{"compound": "orthorhombic FeAsI", "space_group": "Pmn2₁", "method": "PBEsol", "remark": "doubtful: the gap is so narrow that the bands may be inverted", "harmonic mean of the directional hole effective masses [m_0]": 0.673}
{"compound": "CsKAgSbCl6", "space_group": "P4/nmm", "method": "PBEsol", "remark": "doubtful", "harmonic mean of the directional hole effective masses [m_0]": 0.378}